{"compound": "gaseous SeMe(tBu)⁺", "system": "doublet, cation of: (tert-butyl)(methyl)selenium", "method": "ωB97X-D3(BJ)", "shortest centre–ligand Se–C bond distance [Å]": 1.908, "center-to-ligand d_max(Se–C) [Å]": 1.972, "angle between two Se–C bonds [°]": 103}